K2CdZnP2 (P-6m2) (on the lattice of K2CdZnAs2) was studied in PET-MAD-S 1.6 (machine-learned potential), where its bulk elastic modulus equals 26 GPa.
Within SevenNet-0 (machine-learned potential), Tl2PBr (P4/mmm) is found to have a bulk elastic modulus of 42 GPa.
ScGaO3 (C2/m) was studied in PBEsol, where its bulk elastic modulus equals 154 GPa.
Within SevenNet-0 (machine-learned potential), W (Im-3m) is found to have a bulk elastic modulus of 300 GPa. As measured, it has a bulk modulus of 323.2 GPa (300 K).
Within PET-MAD-S 1.6 (machine-learned potential), MgHg4Se2Te3 (I-4m2) is found to have a bulk elastic modulus of 42 GPa.
Ge3Sb4 (P63/m) was studied in PET-OMat-S (machine-learned potential), where its bulk elastic modulus equals 25 GPa.
Within PBEsol, LuIn3 (Pm-3m) is found to have a bulk elastic modulus of 63 GPa.
ordered Hf0.5Zr0.5Si2 (F222) was studied in PET-OMAD-S (machine-learned potential), where its bulk elastic modulus equals 125 GPa.
Within PBEsol, In5ScN6 (P31m) is found to have a bulk elastic modulus of 138 GPa.
Within MACE-MPA-0 (machine-learned potential), CrBiMoSb3 (Pm) is found to have a bulk elastic modulus of 60 GPa.
Within PBE, ordered Mg0.5Zn0.5O (R-3m) is found to have a bulk elastic modulus of 174 GPa.
Al2Ga2SbBi3 (Pm) was studied in MACE-MPA-0 (machine-learned potential) (remark: doubtful: it relaxed to a cell whose proportions differ from the given one's by over 8%), where its bulk elastic modulus equals 14 GPa.
Within SevenNet-l3i5 (machine-learned potential), AgAuAl (R3m) is found to have a bulk elastic modulus of 103 GPa.
In2NP (P-4m2) was studied in PBE, where its bulk elastic modulus equals 82 GPa.
magnesium metaniobate (P21212) was studied in SevenNet-0+D3(BJ) (machine-learned potential), where its bulk elastic modulus equals 138 GPa.
Within CHGNet 0.3.0 (machine-learned potential), Mg3NiO4 (Pm-3m) (remark: not the ground state) is found to have a bulk elastic modulus of 136 GPa.
Within RPBE+D3, Li2LaGa (Fm-3m) is found to have a bulk elastic modulus of 36 GPa.
Within CHGNet 0.3.0 (machine-learned potential), WZ indium monoarsenide is found to have a bulk elastic modulus of 33 GPa. When InAs (zincblende, F-43m) is measured, the bulk modulus is 60 GPa.
cubic perovskite strontium titanium trioxide was studied in PBEsol, where its bulk elastic modulus equals 185 GPa. In experiments on it, the bulk modulus is 174.1 GPa (adiabatic).
h-barium metatitanate was studied in PBEsol, where its bulk elastic modulus equals 155 GPa. In the lab, BaTiO3 (tetragonal, P4mm) shows a bulk modulus of 168 GPa (single crystal, 298 K, Reuss value from single-crystal elastic constants).
Within PBE+D3(BJ), Se (Pmma) is found to have a bulk elastic modulus of 51 GPa. In experiments on Se (hexagonal, P3121), the bulk modulus is 7.9 GPa (piston displacement).
Within PBEsol, ordered Ge2.5Si0.5N4 (I-4) is found to have a bulk elastic modulus of 205 GPa.
Within PET-OMat-S (machine-learned potential), Ag2SeTe (R-3m) is found to have a bulk elastic modulus of 64 GPa.
Ru2CoNi (P3m1) was studied in PET-OMat-S (machine-learned potential), where its bulk elastic modulus equals 229 GPa.